Calculated properties

- Σ3 (55-7)/(-1-13) [1-10] asymmetric tilt grain boundary in silver, fcc phase: PBEsol + Landauer transport (remark: the same calculation in r2SCAN missed its lab check; may depend on the cell's size) resistance-area product 0.110 fΩ m², mean electron reflectivity seen from the (55-7) grain 8.27 %, mean electron reflectivity seen from the (-1-13) grain 9.10 %, Landauer conductance per unit cross-sectional area 0.7895 ×10¹⁵ S/m²